Simulation summary

At the MEAM (force field) level, monoclinic Pt₅Cu₇ (C2/m) shows a lowest optical phonon at the zone centre (negative if imaginary) of 78.08 cm⁻¹.
At the DFT-PBEsol level, the (010) surface of Ag2In2GeO6 (C2/m) (9.5 Å film) shows an ionization potential of 4.57 eV.
According to SCAN+rVV10, a (0 1 0)-oriented monoclinic BeHg₅Te₆ surface (Cm) (13.5 Å film) (remark: doubtful: it includes the strain energy of another functional's geometry) has a surface energy of 0.21 J/m².
At the DFT-PBEsol level, a neutral missing arsenic atom (VAs) in monoclinic NaScAs₂O₇ (C2) (33-atom cell) shows a net spin moment of the cell of 1 μB and a largest spin moment on one atom of 0.351 μB.